DFT results

formula  system  method  remark  O 1s binding energy shift without final-state effects, relative to the O average in the defect-free film [eV]  ΔE_B(O 1s, initial state) with respect to the same site in the defect-free cell [eV]
InGaZnO4 (amorphous, low density, 5.53 g/cm³)  O atom (bonded to 1 Ga and 2 Zn; 3.07 Å from the defect) at an O vacancy (charge 0; the missing O was bonded to 2 In and 1 Ga; nearest metals Ga at 1.8 Å, In at 1.8 Å, In at 2.7 Å, Ga at 2.9 Å and Zn at 3.3 Å)  r2SCAN  not checked against measurements; a learned potential made the glass; with the core hole its sign may differ  -0.33  -0.21